First-principles data

Formula; Symmetry; Theory; K0 [GPa]
YScSe2; R3m; PBEsol; 88
V5Os; Cmmm; MACE-MPA-0 (machine-learned potential); 251
Ni3In2Au; P6/mmm; MACE-MPA-0 (machine-learned potential); 103
ScRh2Ag; P4/mmm; HSE06; 160
SrGaSb; P3m1; BEEF-vdW; 32
BaMnCoP2; I-4m2; r2SCAN; 96
CaMg5P4; P-3m1; vdW-DF3-opt2; 61
Cd6HgTe7; R3m; PET-OMat-S (machine-learned potential); 34
V4CrMo5; Amm2; MACE-MPA-0 (machine-learned potential); 281
Pb2BO3Br; P321; SevenNet-0 (machine-learned potential); 28
Ta2CoNi3; R-3m; HSE06; 250
SnGe9Si2; P3m1; PET-MAD-S 1.6 (machine-learned potential); 63
HfPtSi; Pnma; PBEsol; 210
Ba4CuPdO6; C2/m; PBEsol; 95
Y3NO3; R-3m; PET-OMAD-S (machine-learned potential); 80
Ca2AuGa3; Cm; PET-OMat-S (machine-learned potential); 55
BaEu4Mg; P4/mmm; PBEsol; 16
RhAl; R-3m; r2SCAN; 217
Pb4CdSnSe6; P-3m1; PET-MAD-S 1.6 (machine-learned potential); 50
LiYPdSi; F-43m; PBEsol; 104
NaAuH2; R-3m; PBEsol; 22
GaIn4N5; Imm2; PBEsol; 143
Ti3Ru2Cu; P4/mmm; PET-MAD-S 1.6 (machine-learned potential); 139
Y3ZnGa3Ge2; P-62m; MACE-MPA-0 (machine-learned potential); 71